First-principles data

Task: estimate the transition-state theory on RPBE with r2SCAN+rVV10's prefactor result for a single Zn atom adsorbed at the B step edge (triangular microfacet) of Au(111) (remark: the same calculation in r2SCAN+rVV10 missed its lab check on barriers).
Answer: rate constant k(25 °C) per path for terrace hops 4.6e+10 s⁻¹

Task: estimate the r²SCAN result for Hf-doped ZnO (P63mc, 6.25% of Zn sites substituted, 2.6×10²¹ cm⁻³) (ordered doping, neutral 3m-symmetry centers, lattice parameters constrained to undoped r2SCAN values, excluding spin-orbit coupling) (remark: not checked against measurements; another form is close in energy, and other methods may prefer it).
Answer: Fermi level relative to the conduction band minimum of the undoped host at the same electron concentration with a jellium background 2.436 eV

Task: estimate the RPBE//rev-vdW-DF2 result for NH3 adsorbed on Ir(211) precovered with 1.6 (Cp) per nm² (1.82 nm² cell) (remark: the same calculation in rev-vdW-DF2 missed its lab check on clean surfaces; the clean surface's cell may differ in width).
Answer: change in adsorbate binding energy from the clean surface (positive = weakened, negative = strengthened) 0.30 eV

Task: estimate the optB88-vdW on rev-vdW-DF2 geometries result for an ordered monolayer of the carboxylic acid C9H18O2 (R-COOH → RCOO* + ½ H2, R = octyl) on bare CoSi2(111), ending in a Si-Co-Si trilayer (molecular coverage 4.1 nm⁻², 2 per periodic cell) (remark: not checked against measurements; noisy by about 0.05 eV).
Answer: work function of the surface without the monolayer 5.32 eV

Q: What does r2SCAN on HSE06 geometries give for the (Al<sub>Ga</sub>–F<sub>N</sub>) defect complex in GaN (charge +1, spin 1/2, about Cs symmetry, nucleus: N with 4 Ga at 1.94 to 1.95 Å, 1.94 Å from the atom with the most spin, mean of 2 alike) (remark: this charge is never the stable one; the sign means little, as η is near 1)?
A: The e²Qq/h (¹⁴N) is 0.20 MHz.

Task: estimate the GGA-PBEsol result for diffusion of the Mo self-interstitial along the coincidence interface of tetragonal MoSi2(110) with Ti-terminated TiN(111) (periodic interface cell with 4:9 surface cells, 0.1° between the lattices, TiN strain 0.9% × 0.6%) (remark: the same calculation in r2SCAN missed its lab check; an idealized interface; may depend on the cell's width; the defect's lowest form includes an antisite, and might come apart; a path might leave an antisite behind).
Answer: migration barrier E<sub>m</sub>, [-111] direction 2.02 eV, in-plane diffusion barrier ⊥ [-111] 2.02 eV, lowest activation energy for migration along the boundary minus that in the bulk 0.79 eV and migration barrier in the easiest direction minus the bulk's, plus the segregation energy -2.10 eV

Task: estimate the r²SCAN result for the (Ti<sub>Hf</sub>–N<sub>i</sub>) defect complex in baddeleyite-type HfO<sub>2</sub> (in the q = +1 charge state).
Answer: net Bader charge of one hafnium atom located 3.1 Å from the centre of the defect 2.65 e, net Bader charge of one oxygen atom located 3.1 Å from the centre of the defect -1.28 e, net Bader charge of one oxygen atom located 3.2 Å from the centre of the defect -1.27 e, net Bader charge of one hafnium atom located 3.3 Å from the centre of the defect 2.65 e, net Bader charge of one oxygen atom located 3.5 Å from the centre of the defect -1.35 e and net Bader charge of one hafnium atom located 3.5 Å from the centre of the defect 2.65 e

Task: estimate the GGA-PBEsol result for Ar<sub>i</sub> in rhombohedral LaAlO<sub>3</sub> (ground-state configuration along the migration path) (remark: rough, as the host's stress is far from linear; a rival form or path lies close; not checked against measurements).
Answer: relaxation volume in charge state 0 27.5 Å^3

Task: estimate the r2SCAN ΔSCF result for a Zn atom (neighbours O at 1.86, 1.95 and 2.05 Å; H at 1.67 Å; nearest metal Zn at 2.72 Å; 1.67 Å from the defect) at interstitial H (charge -1; as H on metal; nearest metals Zn at 1.7 Å, Ga at 1.9 Å, Zn at 2.1 Å, Ga at 2.4 Å and Zn at 2.9 Å) in a-In–Ga–Zn–O with cation ratio In:Ga:Zn = 1:3:6 (remark: not checked against measurements; a learned potential made the glass; usually not the lowest form at this charge; without the cell's charged background, about 0.2 eV higher per unit of positive charge).
Answer: zinc 2p core-level binding energy minus its mean value in the film without defects -0.11 eV

Task: estimate the HSE06 on r2SCAN geometries result for a Ga atom (neighbours O at 1.86, 1.87 and 1.98 Å; H at 1.54 Å; nearest metal Ga at 2.83 Å; 1.54 Å from the defect) at interstitial H (charge -1; as H on metal; nearest metals Ga at 1.5 Å, Ga at 3.3 Å, Zn at 3.3 Å, Ga at 3.3 Å and Ga at 3.4 Å) in amorphous oxide of Ga and Zn in the atomic ratio 2:1 (remark: such values missed their lab check; a learned potential made the glass; usually not the lowest form at this charge; includes a lasting rearrangement of the glass).
Answer: ⁷¹Ga quadrupole coupling C_Q (eQV_zz/h) -33.9 MHz and asymmetry parameter η of the electric field gradient tensor 0.81

Q: What does ωB97M-V/SMD//B3LYP-D4 give for the aqueous reaction H2O2 + Sc(OH)2(OScCl2(H2O))(H2O) → ScCl2(OOH)(H2O) + Sc(OH)3(H2O) (undissociated molecules at 1 mol/L in pure water, no explicit solvent) (remark: checked against only a few measurements)?
A: The ΔG<sub>rxn</sub> at 25 °C is 22.7 kJ mol⁻¹ and the electronic energy difference ΔE<sub>el</sub> (products minus reactants) is 35.8 kJ mol⁻¹.

Q: What does RPBE//rev-vdW-DF2 give for the decomposition of surface-bound SiBrI<sub>3</sub> to surface-bound SiBrI<sub>2</sub> and I on Si-terminated ZrSi<sub>2</sub>(021) (c < a < b) (remark: not checked against measurements; an adsorbed state has a lower form, perhaps behind a barrier)?
A: The energy change of the surface reaction, each species adsorbed on its own is -1.67 eV.

Task: estimate the HISS result for the (Bi<sub>Si</sub>–C<sub>Si</sub>) defect complex in Si (spin magnetic moments of 1 and 0 μB in charge states 0 and -1, respectively) (remark: such values missed their lab check).
Answer: vertical photoionisation energy for electron release from charge state -1 0.30 eV and vertical emission energy for radiative hole capture at charge state -1 1.13 eV

Task: estimate the r2SCAN+rVV10//rev-vdW-DF2 result for the reaction H2* + Cl* → HCl* + H* on Ni-terminated δ-Ni2Si(100) (axes b < a < c) precovered with 5.7 Cl per nm² (slab cell with a surface area of 1.05 nm²) (remark: not checked against measurements; an adsorbed state may be short-lived).
Answer: energy change of the surface reaction, each species adsorbed on its own 0.56 eV

Task: estimate the r2SCAN with HSE06 band edges result for Ir<sub>Sc</sub> in cubic Sc<sub>2</sub>O<sub>3</sub> (at the 8a Wyckoff position, CN = 6 (O), d<sub>avg</sub> = 2.12 Å, Δμ<sub>i</sub> = 0 for all exchanged species, referenced to the pure elements) (remark: not checked against measurements).
Answer: ΔH<sub>f</sub> (E<sub>F</sub> = E<sub>VBM</sub> + E<sub>g</sub>/2) 8.40 eV and most stable charge state with the Fermi level at midgap 0.00 e

Task: estimate the DD-r2SCAN result for a vacancy of N in BN [F-43m] (net spin 0 μB at charge +1 and 1 μB at charge 0) (remark: such values missed their lab check).
Answer: emission FWHM at 0 K for electron capture in charge state +1 0.46 eV and emission bandwidth at 0 K for hole capture by a center of charge 0 0.78 eV

Task: estimate the ωB97X-D3(BJ) result for the entrance-channel complex for gas-phase formation of Ta(SiCl<sub>3</sub>)(CH<sub>3</sub>)<sub>3</sub>Cl from Ta(CH<sub>3</sub>)<sub>3</sub>Cl<sub>2</sub> and SiCl<sub>2</sub> by insertion (singlet state).
Answer: molar entropy at 298 K and 1 bar referenced to the isolated reactants -171.0 J/(mol K), bond length d_Ta–Cl of the additional bond between the two reacting species 2.87 Å, bond order (Mayer) of the additional Ta···Cl bonding interaction between the reactants 0.29 and q<sub>Hirshfeld</sub> (first reactant fragment) 0.08 e

Task: estimate the HISS result for •Si(Si)_3 with added SH near the interface between Si<sub>2</sub>N<sub>2</sub>O and Si(001) (1.0 angstroms inside the silicon from interface 2) (remark: one site in one model; the site was built around H, so may be tight; a lower structure may be missing; its depth differs with its charge; not checked against measurements).
Answer: BE relative to a free SH radical (positive = bound), charge state 0 initial and final 1.60 eV, E<sub>b</sub> (positive = bound) vs. free SH radical, E<sub>F</sub> = E<sub>VBM</sub> of Si 1.52 eV, SH-radical binding energy, positive if bound, Fermi level at the gap center of Si 1.60 eV and binding energy (positive if bound) relative to a free SH radical, Fermi level at the CBM of Si 1.45 eV

Task: estimate the r2SCAN+rVV10 result for Pca2₁ Hf<sub>0.25</sub>Zr<sub>0.75</sub>O<sub>2</sub> with 12.5% Sc on cation sites, compensated by vacancies on 3.12% of O sites (at zero stress, one Zr<sub>21</sub>Hf<sub>7</sub>Sc<sub>4</sub>O<sub>62</sub> SQS realization, spatially uniform switching, roles of polar and spacer layers exchanged) (remark: not checked against measurements).
Answer: polarization reversal barrier 31.9 meV per formula unit, energy of the switched state relative to the initial state, with the dopant sites unchanged 26.6 meV per formula unit and half the switched polarization along c 39.7 μC/cm²

Task: estimate the r2SCAN+rVV10 result for the reaction O-H* + O-Fe(C5H5)* → (O)2Fe* + CpH (later ligand exchange; following O-H* + FeCp2 → O-Fe(C5H5)* + CpH; the grafted Fe is bonded to one O and one OH of the surface) on amorphous SiO2 with 4.1 OH per nm² (1.45 nm² cell) (remark: not checked against measurements; may be largely strain; one patch of a glass that a learned potential made).
Answer: energy of reaction to the separated products 1.36 eV

Q: What does HSE06 ΔSCF on r2SCAN+rVV10 geometries give for a surface In atom (bonded to 5 O, and to Cl of the adsorbate; 1.3 Å below the adsorbate-free surface's top heavy atom) beside reacted HCl (split into Cl (on In) and H (on O)) on hydroxylated bixbyite In2O3(111), with 3.4 bridging OH per nm² (coverage 0.56 per nm²) (remark: its lab check passed, but had no case like this; its calibration, in a metal, may not carry over; other products may be lower)?
A: The In 3d5/2 BE (vs. E<sub>vac</sub> of the adsorbate-free surface, one-point calibration to experiment) is 448.83 eV.

Task: estimate the HSE result for V_O with 2 F added near the interface of Al<sub>2</sub>O<sub>3</sub> on Ga-terminated GaAs(001) (0.1 Å into the amorphous Al2O3 from interface 1, the upper cation-terminated (001) face of GaAs against Al2O3) (remark: one site in one model; includes a wider rearrangement of the stack; not checked against measurements).
Answer: −ΔE for the capture of 2 free F atoms, with q = 0 before and after capture 9.69 eV

Q: What does r2SCAN molecular dynamics give for the recoil ejection of Cl from the surface of initially bare cubic TaN(100), then modified (added Cl: 5.2 per nm²) (kick along the outward normal to the Cl atom, which has 1 Cl-Ta bond to the surface and is outermost, 0.77 nm² cell at 0 K, one trajectory after a recoil of 4.47 eV)?
A: The height gained by the chlorine atom after 10.61 fs is 0.50 Å, the height gained by the chlorine atom after 23.85 fs is 1.03 Å, the height gained by the chlorine atom after 40.07 fs is 1.55 Å, the height gained by the chlorine atom after 59.72 fs is 2.06 Å and the height gained by the chlorine atom after 82.17 fs is 2.55 Å.

Task: estimate the r2SCAN-D4//ωB97X-D3(BJ) result for gaseous WCp2 (name: bis(cyclopentadienyl)tungsten).
Answer: adiabatic electron affinity (EA_a) 0.35 eV

Task: estimate the HSE06 on r2SCAN geometries result for an O atom (bonded to 1 In, 1 Ga and 1 Zn; 3.12 Å from the defect) at an O vacancy (charge +2; the missing O was bonded to 1 In, 1 Ga and 1 Zn; nearest metals Zn at 2.3 Å, In at 2.4 Å, Ga at 2.6 Å, In at 3.0 Å and In at 3.2 Å) in a-In–Ga–Zn–O with cation ratio In:Ga:Zn = 2:3:1 (remark: such values missed their lab check; a learned potential made the glass; includes a lasting rearrangement of the glass).
Answer: ¹⁷O quadrupole coupling constant (C_Q) 3.47 MHz

Q: What does PBEsol on r2SCAN+rVV10 geometries give for a shorted capacitor of polar (Pca21) Hf0.5Zr0.5O2 (001) between RuAl(110) electrodes (8 cation planes thick, ordered alloy, CsCl-type RuAl strained to fit the film, abrupt single-domain model, polarization counted from cubic fluorite, with 1/2 N added for each outermost cation at its top interface, polarized toward the top interface) (remark: not checked against measurements; includes any change in the interface's reconstruction)?
A: The energy change on adding nitrogen to the stoichiometric interface from N<sub>2</sub> at 0 K, no correction applied is -1.37 eV per N added.

Task: estimate the DD-r2SCAN result for Va<sub>Hf</sub> in HfZrO<sub>4</sub> [Pc] (total spin moment of 0 μB in the -2 charge state and 1 μB in the -3 charge state, with a metastable structure in the -3 charge state) (remark: a lower electronic state was found; one charge is never the lowest (negative U); such values missed their lab check).
Answer: Franck–Condon shift d<sub>FC</sub> in charge state -2, from the geometry of charge state -3 2.91 eV

Task: estimate the r²SCAN result for an O atom (bonded to 3 In and 1 Zn; 3.23 Å from the defect) at an O vacancy holding two H (charge +2; as one H on metal and a hydroxyl; the missing O was bonded to 2 In and 2 Zn; nearest metals Zn at 1.9 Å, In at 2.4 Å, Zn at 2.7 Å, In at 2.7 Å and Zn at 3.1 Å) in amorphous In-Zn oxide (In:Zn = 1:2) (remark: not checked against measurements; a learned potential made the glass; without the cell's charged background, about 0.2 eV higher per unit of positive charge; with the core hole its sign may differ).
Answer: initial-state O 1s core-level shift (CLS) from the mean O binding energy in the defect-free film 0.08 eV and defect-induced initial-state shift in the O 1s binding energy of the same atom 0.08 eV

Task: estimate the PBEsol on HSE06 geometries result for Sc on Al's site next to Y on Al's site in wurtzite AlN [P63mc] (charge -1, spin 1/2, about C1 symmetry, nucleus: Al with 4 N at 1.87 to 1.90 Å, 5.31 Å from the atom with the most spin).
Answer: ²⁷Al nuclear quadrupole coupling constant (NQCC) 2.17 MHz and spin density integrated over the atom's Voronoi cell 0.009 electrons

Task: estimate the GGA-PBEsol result for Co [P6<sub>3</sub>/mmc] (one-dimensional strain normal to (11-20), laterally clamped).
Answer: volume change at 1.2% tensile strain 1.2 %, volume change at 3% tensile strain 3.0 %, volume change at 6% tensile strain 6.0 % and volume change at 9% tensile strain 9.0 %

Task: estimate the r2SCAN-D4//rev-vdW-DF2 result for the formation of gas-phase Cu<sub>4</sub>(O<sub>2</sub>CCF<sub>3</sub>)<sub>4</sub> from crystalline Cu<sub>4</sub>(O<sub>2</sub>CCF<sub>3</sub>)<sub>4</sub> (molecular crystal, SG P21/c, 4 f.u./primitive cell, disordered structure treated as ordered) (remark: the same calculation in rev-vdW-DF2 missed its lab check on differences between like compounds).
Answer: static sublimation energy without vibrational contributions 167.2 kJ mol⁻¹, enthalpy of sublimation at 298 K, estimated as the static sublimation energy minus 2RT 162.3 kJ mol⁻¹ and ΔE<sub>disp</sub> (D4 part of the static sublimation energy) 84.0 kJ mol⁻¹

Task: estimate the HSE06 (partly with r2SCAN force constants) + T-matrix and Boltzmann transport result for Ir<sub>Si</sub> in β-Si<sub>3</sub>N<sub>4</sub> (+1 charge state, 1 × 10²⁰ defects per cm³, at 300 K within the relaxation time approximation, excluding scattering by free carriers) (remark: the same calculation in r2SCAN missed its lab check on dopants that give free carriers; the defect's scattering is probably a little low; this method makes the pure crystal's conductivity far too high).
Answer: cut-off frequency below which phonon modes account for 50% of the lattice heat conduction 6.1 THz and phonon mean free path (MFP) at which cumulative κ reaches 50% of the total 33 nm